| crystal | space group | method | remark | Eg^HSE06 [eV] | experimental value |
|---|---|---|---|---|---|
| Cu2MoI2Cl3 | Amm2 | HSE06 | - | 1.43 | - |
| NaMnSb | P4/nmm | HSE06 | - | 1.28 | - |
| BaDy2NiO5 | Pnma | HSE06 | 4f levels left out | 3.38 | - |
| Ca2FeReO6 | P21/c | HSE06 | - | 0.55 | band gap = 0.05 eV (monoclinic double perovskite, approximate, below 150 K, photoelectron spectroscopy) |
| TiSCl | P-3m1 | HSE06 | - | 1.20 | - |
| Cu2NiMnO4 | P2/m | HSE06 | - | 0.84 | - |
| Tl3MnBr5 | C2/m | HSE06 | - | 2.92 | - |
| Na3CrO4 | I-42m | HSE06 | - | 2.27 | - |